Calculated properties

With r2SCAN, we obtain for monoclinic InBr₃ (indium tribromide) in C2/m an electronic band gap at the r2SCAN level without SOC of 3.05 eV.
With r2SCAN, we obtain for monoclinic SrSi(AsO₄)₂ in C2/m an electronic band gap at the r2SCAN level without SOC of 4.30 eV.